Calculated properties

| compound | space group | theory | real part of the relative permittivity at 633 nm | ε″(633 nm) |
|---|---|---|---|---|
| In4GaBi3 | C2/m | r²SCAN+rVV10 | -32 | 25 |
| Sc2Hf2Sn2C | I4/mmm | r²SCAN | 6.9 | 16 |
| Hf4NbC5 | No. 87 | r²SCAN | 8.3 | 13 |
| HgInF | No. 129 | r²SCAN | 14 | 16 |
| IrPtIn2 | No. 123 | r²SCAN | 0.60 | 13 |
| CoRuGaAl | No. 216 | r²SCAN | -1.5 | 20 |
| Zr3RuN | No. 63 | r²SCAN | 0.40 | 21 |
| BaAu5Ga3 | No. 63 | r²SCAN | -11 | 17 |
| Ta3SiC | No. 63 | r²SCAN | 0.09 | 21 |
| BaAg2In9 | No. 191 | r²SCAN | -26 | 20 |
| Zr6C2ON3 | No. 12 | r²SCAN | -12 | 6.0 |
| La3Ga2Al | P4/mmm | r²SCAN | -3.0 | 21 |
| MgTiZn2 | P4/mmm | r²SCAN | 6.1 | 21 |
| CaMg2Ru | Cmcm | r²SCAN | -2.9 | 18 |
| ScZrRhZn | P4mm | r²SCAN | -1.7 | 22 |
| Zr2TaAl | No. 47 | r²SCAN | 2.2 | 25 |